Na4CuBr5 in R3m, rhombohedral
functional: HSE06
theoretical band gap: 2.94 eV

CoPdCu in Imm2, orthorhombic
functional: PBEsol
net moment: 0.70 μB per atom

Co2Ag2Sn3 in Amm2, orthorhombic
functional: r²SCAN
theoretical band gap: 0.00 eV

C14H4O12 in P-1
functional: r2SCAN+D3(BJ)
theoretical band gap: 2.09 eV

Sn2GeSeTe2 in P3m1, -3% biaxial strain in the (0001) plane
functional: r²SCAN
volume: 29.2 Å³ per atom

In4Bi3PS4 in Cm, monoclinic
functional: PET-OMAD-S (machine-learned potential)
shear modulus (Hill average): 14.62 GPa
Young's modulus (Hill average): 37.28 GPa
Poisson's ratio (Hill average): 0.275
longitudinal speed of sound in a polycrystal: 2.711 km/s
transverse speed of sound in a polycrystal: 1.510 km/s
elastic Debye temperature: 167.1 K

PrAgAl3 in I4mm
functional: PBEsol+SOC
density of states within about 0.2 eV of the Fermi level: 1.788 states/eV per atom
largest spin moment on one atom: 1.939 μB
largest orbital moment on one atom, in size: 1.573 μB

W4Nb3ReSn4 in Amm2, orthorhombic
functional: PBEsol
energy of formation: -0.01 eV per atom

Ag2TiN2 in P-3m1
functional: HISS
volume: 12.4 Å³ per atom

Ag2CuGeSe4 in I-4, tetragonal, in the unit cell of Ag2CuSnSe4
functional: GAM
density of states within about 0.2 eV of the Fermi level: 0.783 states/eV per atom

MnRh2In in P4/mmm, tetragonal, -2% isotropic strain within the (001) plane
functional: HSE06
net moment: 1.21 μB per atom

Lu2CN2O2 in P63/mmc, on the lattice of In2CN2O2
functional: r²SCAN
theoretical band gap: 4.50 eV